Computed values

Formula  Space group  Case  Functional  Remark  Result
sublimation 1/2 Li2(hmds)2(C4H10O)2(s) → LiC10H28NOSi2(g) (C4H10O has SMILES CCOCC)  -  molecular crystal, space group P-4n2, 2 formula units per primitive cell  r2SCAN-D4//rev-vdW-DF2  the same calculation in rev-vdW-DF2 missed its lab check on differences between like compounds  ΔH_sub(298 K) 143.1 kJ mol⁻¹
monoclinic (P21/c) HfO2 with Ho on 18.8% of the cation sites and compensating vacancies on 4.69% of the O sites  -  stress-free, one quasi-random Hf26Ho6O61 cell  r2SCAN+rVV10  not checked against measurements; the polar phase is strongly distorted  ΔE relative to the polar Pca2_1 phase -1.1 meV per formula unit
aqueous Si-N bond scission in SiF3-N(SiH3)2 (a cluster representing silicon nitride) by H3PO4 in the presence of H3O⁺  -  3 further explicit waters, etchant at 1 mol/L, its parts already together, associative path  ωB97M-V/SMD//B3LYP-D4  this method missed its lab check  ΔG of the product complex vs. separated reactants (25 °C) 2.3 kJ mol⁻¹
a-InGaZnO (In:Ga:Zn = 3:1:1)  -  O atom (bonded to 4 In; 3.12 Å from the defect) at interstitial H (charge -1; as a hydroxyl; nearest metals Ga at 2.4 Å, In at 2.5 Å, In at 2.6 Å, Ga at 2.9 Å and In at 3.1 Å)  r²SCAN  such values missed their lab check; a learned potential made the glass; it may ionize in a larger cell; metals trap two of the electrons, and in HSE06 such forms are almost never as stable as charge +1; includes a lasting rearrangement of the glass; the sign means little, as η is near 1  ¹⁷O C_Q -1.25 MHz; quadrupolar asymmetry parameter η_Q 0.94
clean NiSi(010) (Pnma setting, b the shortest axis)  -  intact adsorbed CoCp2, coverage 0.89 per nm²  r2SCAN on r2SCAN+rVV10 geometries  the thin slab distorts; the surface is metastable, as it has a lower form; partly dissociated, with a bond stretched by over 18%; a bond of the surface opens  post-adsorption work function φ 3.83 eV
reaction AlH2(iPr-amd)* → AlH(iPr-amd)* + H* on Al/Cu-terminated θ-CuAl2(101)  -  iPr-amd: N,N'-diisopropylacetamidinate  rev-vdW-DF2  this method puts whole depositions too far uphill  energy of reaction with all species adsorbed separately -0.33 eV
initially bare Al(100), after adsorbing 3.1 N per nm²  -  reaction 1/2 N2(g) → N(surface), 1.27 nm² cell  rev-vdW-DF2//r2SCAN+rVV10  r2SCAN+rVV10 missed its lab check; a rebuilt layer, which a real surface needn't reach  mean energy of reaction for building up this coverage from zero -1.64 eV; average reaction energy from 0.8 per nm² to this coverage -1.78 eV
N2H4* → 2 NH2* on Cp-precovered Ru(10-15) (1.8 Cp/nm²)  -  1.69 nm² cell  harmonic transition-state theory on rev-vdW-DF2  this method missed its lab check on clean surfaces' barriers; any barrier to entering the layer is left out  log10 of the reactive sticking coefficient at 300 °C, neglecting site blocking by the layer 0.0
amorphous gallium zinc oxide with an atomic Ga:Zn ratio of 1:1  -  Ga atom (bonded to 4 O at 1.83 to 1.88 Å) (the lower in coupling of 2 such), defect-free, quenched sample 3  LAK on r2SCAN geometries  such values missed their lab check; a learned potential made the glass  ⁷¹Ga quadrupole coupling C_Q (eQV_zz/h) 10.4 MHz
bare GaN(10-10)  -  band of the antisymmetric Ga-N stretch of N bonded to three Ga and Mo (the 3rd highest in wavenumber of 3 such; one mode per cell) at the reacting site after the step MoO2Cl2 → MoO2Cl* + Cl*, 1.0 nm² cell  GGA-PBEsol  the product may have lower forms  mean bond length ⟨r⟩ of the stretching bonds 2.024 Å
CoSi2  Fm-3m  Ar migration by the interstitial mechanism, at rest Ar takes a site of Co and pushes that atom out, at the highest saddle for diffusion in three dimensions, Ar next to 8 Si and 2 Co, host Co displaced off the lattice sites  r²SCAN  -  shortest argon-silicon distance 2.59 Å; shortest argon-cobalt distance 2.91 Å; Ar offset from the closest perfect-lattice Co position (a vacancy) 0.34 Å
the first intermediate in the aqueous cleavage of the Si-Si bond of Si(OH)3-SiH2SiH3 (a cluster model of silicon) by F⁻  -  3 further explicit waters, etchant at 1 mol/L, associative path; at this point: adduct  ωB97M-V/SMD//B3LYP-D4  -  Si-Si Wiberg bond order (bond to the leaving group) 0.84; central Si atomic charge (IAO) 1.58 e; IAO charge on the leaving Si 0.07 e; Wiberg bond order of the new Si–F bond 0.44
monolayer MoS2 with 8.6 S per nm² replaced by Cl  -  1.40 nm² cell  HSE06//r2SCAN+rVV10  a rebuilt layer, which a real surface needn't reach  highest occupied energy level of the slab with respect to vacuum -5.29 eV; CBM of the slab vs. vacuum -4.24 eV
conversion of adsorbed NH3 and adsorbed fluorine into adsorbed NH2 and adsorbed HF on Rh(100)  -  -  harmonic transition-state theory on optB88-vdW//rev-vdW-DF2  the same calculation in rev-vdW-DF2 missed its lab check on barriers  common logarithm of the rate constant of the back reaction in s⁻¹ per site, at 300 °C and unit coverages 8.6
hexagonal lanthanum oxide  No. 164  nitrogen dopant on an oxygen site next to a silicon dopant on a lanthanum site, charge -1, spin 1/2, on the O site with 4 La at a mean 2.39 Å, about C1 symmetry, nucleus: La with 7 O at 2.32 to 2.79 Å, 3.86 Å from the atom with the most spin  HSE  this charge is never the stable one; the cell is far too small for this state  N↑ − N↓ in the atom's Voronoi cell 0.005 electrons; d-projected spin magnetization within the atom's PAW sphere 0.003 electrons; f-orbital spin population in the atom's PAW sphere 0.002 electrons
tetragonal polymorph of HfO2 (P42/nmc) with 6.25% of its cation sites taken by La and 6.25% by V  -  stress-free, one quasi-random Hf28La2V2O64 cell  GGA-PBEsol  the same calculation in r2SCAN+rVV10 missed its lab check; the tetragonal cell is distorted, and is tetragonal only on average; the cell is held, and may deform if free; linear only in small fields  average low-frequency dielectric constant at constant strain 38.8; lowest eigenvalue of the clamped static dielectric tensor 25.4; intermediate principal static κ at fixed strain 41.8; largest principal static relative permittivity ε^S 49.3
a-InGaZnO (In:Ga:Zn = 1:3:2)  -  Zn atom (bonded to 4 O; to 5 O without the defect; 1.95 Å from the defect) at an O vacancy (charge 0; the missing O was bonded to 2 Ga and 1 Zn; nearest metals Ga at 1.5 Å, Ga at 1.5 Å, Zn at 2.0 Å, Ga at 2.9 Å and Zn at 3.5 Å)  r²SCAN  such values missed their lab check; a learned potential made the glass  electric quadrupole interaction constant C_Q(⁶⁷Zn) 35.8 MHz; quadrupolar asymmetry parameter η_Q 0.44
pre-abstraction complex for TiBr4 + GeH3 → TiBr3 + GeH3Br (gas phase)  -  doublet  PW6B95-D3(BJ)//ωB97X-D3(BJ)  not checked against measurements  enthalpy relative to the separated reactants at 298 K -8.6 kJ mol⁻¹
isolated slab of 4 cation layers cleaved from bulk rutile TiO2 (P42/mnm) along the (110) plane  -  2×1 cell, with 1 × (O replaced by 2 Cl) on each face per 38 Å² cell  r2SCAN+rVV10  not checked against measurements; the k-mesh can miss a band edge  IP (average of both sides) 8.31 eV; average electron affinity (EA) of the top and bottom surfaces 5.88 eV; calculated energy gap (counting any surface states) 2.42 eV
HfO2/SiO2 on strained Si0.75Ge0.25(001) with the in-plane lattice constant of Si  -  Si atom (bonded to 1 O at 1.62 Å, 1 F at 1.64 Å and 2 Si at 2.34 to 2.38 Å; bonded to the added F; 0.4 Å into the Si0.75Ge0.25 from the Si0.75Ge0.25/SiO2 interface at the channel's upper face) at an O vacancy with added 2 F (charge 0; 0.2 Å into the Si0.75Ge0.25 from the Si0.75Ge0.25/SiO2 interface at the channel's upper face) in a stack  HSE06 ΔSCF  atoms' shifts narrowly missed their lab check; one small model of the interface; the alloy is an ordered stand-in; the frozen core made Si's shifts 12% too large in test molecules  Si 2p CLS vs. the same atom with the defect absent 0.46 eV
AlI3 on Al/Rh-terminated RhAl(110) with 5.9 preadsorbed Cl atoms/nm²  -  1.01 nm² cell  r2SCAN+rVV10//rev-vdW-DF2  the same calculation in rev-vdW-DF2 missed its lab check on clean surfaces; an adsorbate has partly split; a ligand has nearly left the adsorbed molecule  ΔE_ads (negative for stable adsorption) -2.27 eV
Si (silicon)  -  substitutional nitrogen atom next to a substitutional tin atom, net spin 1 μB at charge 0 and 0 μB at charge -1  DD-r2SCAN + one-dimensional multiphonon theory with HSE06 coupling  such values missed their lab check badly, and real capture can be far faster  direct NMP electron capture cross section, 300 K, charge state 0 8.5e-14 cm²
inward hopping of N atoms at the NiAl(110) surface with Al/Ni termination  -  the most weakly bound atom of an adsorbed layer of 5.7 N atoms/nm² (4 per cell), with the others left on the surface, from its most stable site on the surface to that up to 2.15 Å deep  RPBE on rescaled rev-vdW-DF2 geometries  not checked against measurements  energy barrier for the entire pathway, neglecting zero-point vibrational energy 1.58 eV
vapor-phase ligand metathesis of GaH2(CH3) with AlH3 giving GaH3 and AlH2(CH3)  -  -  ωB97M-V//ωB97X-D3(BJ)  not checked against measurements  enthalpy of reaction at 298 K -12.5 kJ mol⁻¹; reaction Gibbs energy Δ_rG at 100 °C and 1 bar -12.9 kJ mol⁻¹; reaction Gibbs energy Δ_rG at 200 °C and 1 bar -13.0 kJ mol⁻¹; reaction Gibbs energy Δ_rG at 300 °C and 1 bar -13.1 kJ mol⁻¹; reaction Gibbs energy Δ_rG at 400 °C and 1 bar -13.3 kJ mol⁻¹
stack of two α-In2Se3-type Al2Se3 quintuple layers in the AcBbA BcCaB configuration with their tetrahedrally coordinated sides toward the van der Waals gap  -  sites lettered from the bottom, anions in capitals  HSE06-D3(BJ) on r2SCAN+rVV10 geometries  not checked against measurements  electrostatic potential jump from the vacuum below to the vacuum above 6.4 mV
the aqueous conversion of [AsO2(HPO4)(OH)]²⁻ (tetrahedral, singlet, ligand bound by 1 phosphoryl O, protonated at phosphoryl O) to [AsO(HPO4)(OH)3]²⁻ (trigonal bipyramidal, singlet, ligand bound by 1 phosphoryl O, protonated at phosphoryl O)  -  balanced by liquid water; ligand, in any protonation state: phosphate  PBE0-D3(BJ)/SMD//B3LYP-D4 with no outer waters  not checked against measurements  standard free energy change ΔG° at 25 °C 23.5 kJ mol⁻¹
heavily doped CdTe (F-43m) with 6.25% substitution of Cd by Cu ([Cu] = 9.0×10²⁰ cm⁻³)  -  periodic array of neutral dopants, at the undoped r2SCAN+rVV10 lattice, no spin-orbit coupling  LAK on r2SCAN geometries  not checked against measurements  rigid-band E_V − E_F of the undoped host at the same hole density 0.197 eV; Fermi-level density of states N(E_F) for the same number of holes in rigid host bands 7.2e+21 per eV per cm³
m-zirconia  -  nickel dopant on a zirconium site, charge -1, spin 1/2, about C1 symmetry, nucleus: Ni with 6 O at 1.86 to 2.19 Å, part of the defect and with the most spin  r2SCAN on HSE06 geometries  transition-metal guests' couplings missed their lab check; the orbital term is left out, and may be large  ⁶¹Ni anisotropic hyperfine interaction constant b (A_∥ = a + 2b) -62.0 MHz
Cl-for-O substitution in amorphous Ga-Zn oxide with 2 Ga to every 1 Zn  -  at an O site originally bonded to Ga at 1.83 Å, Ga at 1.84 Å, Zn at 2.02 Å  DD-PBE0  a learned potential made the glass; not checked against measurements; one site in one model; includes a lasting rearrangement of the glass  Fermi level, counted upwards from the conduction band minimum, at which the ion takes two electrons and parts into a neutral O vacancy and a distant ion (charge +1) -0.40 eV
missing O atom near the interface of amorphous Hf0.5Zr0.5O2 with amorphous SiO2  -  0.3 Å into the amorphous Hf0.5Zr0.5O2 from interface 1, total charge 0, reaction: the O vacancy + H2 → 2 H on its cations  r²SCAN  one path at one site in one model; the H2 is bound to the site; not checked against measurements  transition-state energy relative to the isolated neutral site and gas-phase H2 0.53 eV; E_FS relative to neutral site + H2(g) -0.72 eV
monoclinic hafnium oxide  No. 14  lanthanum dopant on a hafnium site next to the lithium interstitial, charge +2, spin 1, about C1 symmetry, nucleus: Li with 5 O at 1.80 to 2.26 Å and 3 Hf at 2.51 to 2.78 Å, part of the defect, 2.03 Å from the atom with the most spin  PBEsol on HSE06 geometries  -  isotropic hyperfine constant a(⁷Li) -1.33 MHz; ⁷Li dipolar hyperfine coupling T (A∥ = a_iso + 2T) -0.70 MHz; C_Q(⁷Li) 0.18 MHz; N↑ − N↓ in the atom's Voronoi cell -0.004 electrons
monoclinic gallium oxide  -  indium dopant on a gallium site next to a native gallium interstitial, in its lowest form at each charge  DD-r2SCAN  not checked against measurements  lowest principal value of the defect elastic dipole, q = +3, Fermi energy at the valence-band maximum (expansion positive) 14.5 eV; middle of the three eigenvalues of the elastic dipole P, charge state q = +3, Fermi level pinned at the VBM, P > 0 for expansion 21.7 eV; P_max(q = +3, E_F = E_VBM), largest eigenvalue of the elastic dipole tensor (positive = expansion) 32.4 eV